| Compound | Space group | System | Method | Remark | Result |
|---|---|---|---|---|---|
| Co2MnB2 | Cmmm, orthorhombic | - | r2SCAN | - | density 7.00 g/cm3; E_hull (compound itself excluded from the hull) 157 meV atom⁻¹; energy of cohesion 5.20 eV per atom; DOS at the Fermi level 0.22 per eV per atom |
| Sc2Zr2O7 | Amm2 | - | r2SCAN | - | shear elastic modulus 82 GPa; Young's modulus E 217 GPa |
| CaGa2BiAs | P21/m | - | r2SCAN+rVV10 | - | formation enthalpy -0.55 eV per atom |
| Cu2Sn2O5 | P1 | - | r2SCAN+rVV10 | - | largest local moment 0.60 μB; μ0M 0.04 T; abs((N_↑ − N_↓)/(N_↑ + N_↓)) at EF 56 % |
| TiMnTe2 | P-3m1, trigonal | - | r2SCAN | - | shear elastic modulus 29 GPa; Young's modulus E 75 GPa |
| NbRuK2O6 | Fm-3m, cubic | - | HSE06 | - | largest local moment 1.53 μB; μ0M 0.00 T; energy advantage of parallel spin alignment over the best alternative arrangement -111 meV per magnetic atom |
| SnCa2 | P4/nmm, tetragonal | - | r2SCAN | - | atomic volume 33.3 Å³ per atom |
| MgLa2GeO6 | R3, rhombohedral | (01-12) surface plane | r2SCAN+U | may be polar | surface energy σ 1.55 J/m^2 |
| FeCo2CuO5 | P21, monoclinic | - | r2SCAN+U | - | atomic volume 10.6 Å³ per atom |
| ZrZnBa2S5 | P-1, triclinic | - | r2SCAN | - | formation enthalpy -1.90 eV per atom |
| NbCo2Te6 | C2/m, monoclinic | - | r2SCAN+rVV10 | - | density 7.52 g/cm3; E_hull (compound itself excluded from the hull) 18 meV atom⁻¹; energy of cohesion 3.82 eV per atom; DOS at the Fermi level 0.42 per eV per atom |
| ZrAl2O5 | C2/c, monoclinic | - | r2SCAN | - | net magnetization 0.00 μ_B/atom |
| MnLi3C | P4/nmm, tetragonal | - | r2SCAN | - | shear elastic modulus 25 GPa; Young's modulus E 65 GPa |
| K3BSe3 | P21/m, monoclinic | - | r2SCAN+rVV10 | - | net magnetization 0.00 μ_B/atom |
| LuOCl | P4/nmm, tetragonal | - | rev-vdW-DF2 | - | computed electronic band gap 4.97 eV |
| PdHf5Ca | P2/m, monoclinic | - | r2SCAN | - | atomic volume 22.4 Å³ per atom |